DFT results

Compound	Symmetry	Case	Method	Remark	Result
hexagonal Al1 Si1 Sr1	No. 187	-	MS2	-	average DOS within approximately ±0.4 eV of the Fermi level 0.384 states/eV per atom
orthorhombic Si4 Ta1 Ti3	No. 47	Sb on the Si site (Sb_Si) (site 1 of 2), site fraction 1/16	SCAN	-	average DOS within approximately ±0.4 eV of the Fermi level 0.529 states/eV per atom
trigonal S2 Te2 V1 W1	No. 156	Br on the Te site (Br_Te) (next to 3 V), site fraction 1/8	PBE+D3(BJ)	doubtful	average DOS within approximately ±0.4 eV of the Fermi level 0.351 states/eV per atom; spin polarisation in the vicinity of the Fermi level -22.28 %
TiPtSe2Te2	P-3m1	-	r2SCAN+D3(BJ)	-	average DOS within approximately ±0.4 eV of the Fermi level 0.477 states/eV per atom; spin polarisation in the vicinity of the Fermi level 33.44 %; largest local magnetic moment (spin contribution) 0.262 μ_B